First-principles data

We ran r2SCAN meta-GGA on ZrVPd<sub>6</sub> (P4/mmm) and found that its nearest neighbours (Pd–Pd) is 2.76 Å, its nearest neighbours (V–Pd) is 2.76 Å and its nearest neighbours (Zr–Pd) is 2.79 Å. We ran r2SCAN meta-GGA on Mg2InN (P63/mmc) (remark: metallic, and in good metals electrons carry most of the heat) and found that its electronic thermal conductivity by Wiedemann Franz at 300 K is 18 W/(m K), its bulk over shear modulus is 2.90, its longitudinal sound speed is 4.71 km/s, its transverse sound speed is 2.29 km/s, its mean sound speed is 2.57 km/s, its Debye temperature is 298 K and its minimum lattice thermal conductivity is 0.78 W/(m K). When LaCoNi<sub>2</sub>Ga<sub>4</sub> (R-3m) is calculated with r2SCAN meta-GGA, the elastic constant (C11) is 209 GPa, the elastic constant (C12) is 76.5 GPa, the elastic constant (C13) is 63.5 GPa, the elastic constant (C33) is 159 GPa, the elastic constant (C44) is 59.2 GPa and the elastic constant (C14) is -34.2 GPa. When CaCePa2O8 (I-4m2) is calculated with r2SCAN meta-GGA, the distance to the next valence band is 0.21 eV. We ran r2SCAN meta-GGA on Mg4CuIn (C2/c) and found that its interband ε2 (3 eV) is 6.0 and its interband ε2 (5 eV) is 1.6. When Ti<sub>4</sub>Ni<sub>2</sub>Zn<sub>5</sub> (P2/m) is calculated with r2SCAN meta-GGA, the volume is 14.5 Å³ per atom. We ran HSE06 hybrid DFT on C<sub>2</sub>H<sub>8</sub>N<sub>2</sub> (P2<sub>1</sub>/c) and found that its computed band gap is 6.01 eV. When Ag<sub>3</sub>FeF<sub>8</sub> (P1) is calculated with r2SCAN+U, the Curie Weiss temperature is -19 K.